Simulation summary

Formula; System; Functional; Remark; Result
GeH4(ads) on a-SiO2, Si-CH3 site density 4.1 /nm²; associative (non-dissociative) adsorption at 0.69 nm⁻²; r²SCAN+rVV10; "not checked against measurements; one small patch, and a learned potential made the glass"; ΔE_ads (negative means binding) -0.29 eV
WCl5 on Si(100)-(2×1) with each dimer atom capped by a single Cl; associative (non-dissociative) adsorption at 0.85 nm⁻²; HSE06-D3//r²SCAN+rVV10; not checked against measurements; ΔE_ads (negative means binding) -0.54 eV
Mo(NtBu)2(NMe2)2 adsorbed on bare Mo(110); associative (non-dissociative) adsorption at 0.65 nm⁻²; r²SCAN+rVV10; "this method missed its lab check; at best metastable, as a reacted form is lower in r2SCAN+rVV10"; ΔE_ads (negative means binding) -5.30 eV
Zr(NEt2)4 adsorbed on hydroxylated α-Al2O3(0001), with 15.3 bridging OH per nm²; associative (non-dissociative) adsorption at 0.73 nm⁻²; r²SCAN+rVV10; not checked against measurements; ΔE_ads (negative means binding) -1.21 eV
HF* on I-precovered Ru(0001), 5.9 I nm⁻²; cell cross-section 1.02 nm^2; rev-vdW-DF2; this method missed its lab check on clean surfaces; "binding energy to the surface (negative if bound) -0.32 eV; shift in adsorption energy vs. the clean surface (positive if weaker) -0.10 eV"
Ir(EtCp)(cod) adsorbed on Ir(111) precovered with 3.7 NH per nm²; 1.61 nm² cell, cod: 1,5-cyclooctadiene; r²SCAN+rVV10//rev-vdW-DF2; "the same calculation in rev-vdW-DF2 missed its lab check on clean surfaces; the search may have missed a lower arrangement of the layer"; binding energy to the surface (negative if bound) -1.40 eV
pyridine adsorbed on fluorinated monoclinic HfO2(-111), with 18.3 F per nm²; associative (non-dissociative) adsorption at 0.76 nm⁻²; RPA@PBEsol//r²SCAN+rVV10; "not checked against measurements; the surface is metastable, as it has a lower form; a bond of the surface opens"; ΔE_ads (negative means binding) -1.39 eV